Calculated properties

rev-vdW-DF2 gives Al(iPr-amd)I2 adsorbed on Al/Cu-terminated η2-CuAl(001) (axes b < c < a) (iPr-amd: N,N'-diisopropylacetamidinate) (remark: this method missed its lab check; some starts fell apart, so it may be short-lived) an adsorption energy (negative values indicate binding) of -1.99 eV and a reaction energy of formation from solid aluminum and the gases CH4, NH3, HI and H2 of 1.26 eV.